| crystal | case | method | remark | result |
|---|---|---|---|---|
| O-modified W(110) (4.7 O nm⁻² added to the bare surface) | recoil ejection of O from the surface, outward normal impulse on the oxygen atom, bound to the surface via 3 tungsten neighbors and recessed 0.01 Å from the highest atom, recoil energy 7.779 eV, one trajectory in a 0.85 nm² cell at 0 K | r2SCAN molecular dynamics | - | rise of the O (at 5.76 fs) 0.54 Å; rise of the O (at 12.83 fs) 1.06 Å; rise of the O (at 22.98 fs) 1.58 Å; rise of the O (at 34.59 fs) 2.02 Å; rise of the O (at 52.06 fs) 2.53 Å |
| amorphous SiO2 with 4.1 Si-CH3 per nm² | recoil ejection of O from the surface, outward normal impulse on the oxygen atom, bound to the surface via 2 silicon neighbors and recessed 1.86 Å from the highest atom, recoil energy 10.5 eV, one trajectory in a 1.45 nm² cell at 0 K | r2SCAN molecular dynamics | a learned potential made the glass | rise of the O (at 86.98 fs) 3.52 Å; rise of the O (at 107.98 fs) 4.03 Å; rise of the O (at 127.48 fs) 4.50 Å |
| initially bare TiN(100), then modified (N replaced by 2 O: 8.4 per nm²) | recoil ejection of O from the surface, kick along the outward normal to the O atom, which has 2 O-Ti bonds to the surface and is outermost, 0.71 nm² cell at 0 K, one trajectory after a recoil of 11.01 eV | r2SCAN molecular dynamics | - | rise of the O (at 4.76 fs) 0.54 Å; rise of the O (at 10.06 fs) 1.07 Å; rise of the O (at 15.39 fs) 1.51 Å; rise of the O (at 23.5 fs) 2.04 Å; rise of the O (at 33.53 fs) 2.57 Å; rise of the O (at 43.43 fs) 3.00 Å |
| O-modified Ru(0001) (4.0 O nm⁻² added to the bare surface) | recoil ejection of O from the surface, T = 0 K, cell area A = 0.76 nm², E_recoil = 6.472 eV, outward and ⊥ surface, outermost O bound to 3 substrate Ru atoms, single trajectory | r2SCAN molecular dynamics | - | rise of the O (at 6.33 fs) 0.53 Å; rise of the O (at 14.24 fs) 1.06 Å; rise of the O (at 25.95 fs) 1.58 Å; rise of the O (at 40.03 fs) 2.01 Å; rise of the O (at 64.03 fs) 2.52 Å |
| bare α-Al2O3(0001) | recoil ejection of O from the surface, kick along the outward normal to the O atom, which has 3 O-Al bonds to the surface and lies 0.14 Å below the highest atom, 1.37 nm² cell at 0 K, one trajectory after a recoil of 14.14 eV | r2SCAN molecular dynamics | - | rise of the O (at 39.6 fs) 3.55 Å; rise of the O (at 47.93 fs) 4.02 Å; rise of the O (at 58.55 fs) 4.54 Å; rise of the O (at 69.98 fs) 5.04 Å; rise of the O (at 81.94 fs) 5.53 Å |
| bare anatase TiO2(101) | recoil ejection of O from the surface, outward normal impulse on the oxygen atom, bound to the surface via 3 titanium neighbors and recessed 0.64 Å from the highest atom, recoil energy 10.32 eV, one trajectory in a 1.16 nm² cell at 0 K | r2SCAN molecular dynamics | - | rise of the O (at 59.15 fs) 3.54 Å |
| rearranged form of bare monoclinic HfO2(001) | recoil ejection of O from the surface, kick 25° from the outward normal at a random open azimuth to the O atom, which has 2 O-Hf bonds to the surface and is outermost, 1.06 nm² cell at 0 K, one trajectory after a recoil of 10.83 eV | r2SCAN molecular dynamics | - | rise of the O (at 5.72 fs) 0.57 Å; rise of the O (at 11.59 fs) 1.04 Å; rise of the O (at 20.64 fs) 1.57 Å; rise of the O (at 31.98 fs) 2.07 Å; rise of the O (at 45.75 fs) 2.54 Å; rise of the O (at 64.02 fs) 3.04 Å |